Computed values

Task: estimate the GAM result for SnPbGe3Si3 (Pm) (+1.6% biaxial strain in the (001) plane).
Answer: lowest Γ-point phonon frequency excluding acoustic modes (imaginary reported as negative) 49.60 cm^-1

Q: What does PBEsol give for BeZn₄S₄Se (R3m)?
A: The lowest Γ-point phonon frequency excluding acoustic modes (imaginary reported as negative) is 44.89 cm^-1, the mean high-frequency relative permittivity is 6.143, the isotropically averaged refractive index n(λ → ∞) is 2.478 and the birefringence n∥ − n⊥ relative to the optic axis is 0.024.

Task: estimate the r²SCAN result for Lu2InSn3O6 (C2/m) (remark: without LO-TO splitting).
Answer: highest phonon wavenumber at q = 0 (without LO–TO splitting) 564 cm^-1

Q: What does HSE06 give for Ti₅Fe (P4/mmm)?
A: The density of states within about 0.2 eV of the Fermi energy is 0.744 states/eV per atom, the Voigt–Reuss–Hill shear modulus is 76.28 GPa, the VRH-averaged elastic modulus E is 193.3 GPa, the elastic stiffness coefficient c11 is 276.7 GPa, the elastic stiffness coefficient c12 is 58.07 GPa and the elastic stiffness coefficient c13 is 94.29 GPa.